Computed values

gas-phase ion-pair process e + GeH₂F → GeH₂⁺ + F⁻ + e with the cation as an ion–neutral complex
functional: PBE0-D3(BJ)//ωB97X-D3(BJ)
remark: not checked against measurements
thermochemical reaction threshold ΔE(0 K): 9.78 eV

amorphous Al₂O₃ capped with amorphous HfO₂, Hf atom (bonded to 5 O at 1.94 to 2.13 Å; 4.3 Å into the amorphous HfO2 from the interface) in a stack
functional: PBEsol ΔSCF on HSE06 geometries
remark: atoms' shifts narrowly missed their lab check; one small model of the interface; the frozen core made Hf's shifts 21% too large in test molecules
hafnium 4f binding energy minus its average over the interior of the amorphous HfO₂ layer: 0.01 eV
initial-state (IS) term of the Hf 4f core-level shift (CLS) with the mean line inside the amorphous HfO₂ taken as zero: -0.08 eV
Hf 4f final-state shift vs. the mean BE inside the a-HfO₂ layer: 0.09 eV